First-principles data

Formula & Symmetry & Case & Functional & Remark & Result \\
\hline
ferroelectric orthorhombic hafnia & - & Y_{Hf}-Ta_{Hf} & DFT-r2SCAN & - & metastable (-1/-2) thermodynamic transition level above the valence band edge 4.55 eV \\
beta-Ga2O3 & C2/m & Ti on Ga's site next to interstitial O & DFT-r2SCAN & - & metastable (+1/0) thermodynamic transition level above the valence band edge 1.65 eV; metastable acceptor ionization energy (0/-1) 1.44 eV \\
baddeleyite (zirconium dioxide) & - & La_{Zr}-Ga_{Zr} & DFT-HSE06 & - & metastable (-1/-2) thermodynamic transition level above the valence band edge 1.43 eV; metastable (-1/-2) thermodynamic transition level below the conduction band edge 3.78 eV \\
HfZrO4 & Pc & La on Zr's site next to Mg on Hf's site, an ordered alloy & DFT-HSE06 & the host may rearrange around La_Zr–Mg_Hf(-1) & metastable (-1/-2) thermodynamic transition level above the valence band edge 1.92 eV; metastable (-1/-2) thermodynamic transition level below the conduction band edge 3.66 eV \\
corundum (aluminum oxide) & - & V_{O}-V_{O} & DFT-HSE06 & v_O–v_O(-4) may not be converged; the host may rearrange around v_O–v_O(-4) & metastable (-3/-4) thermodynamic transition level above the valence band edge 8.04 eV; metastable (-3/-4) thermodynamic transition level below the conduction band edge 0.06 eV \\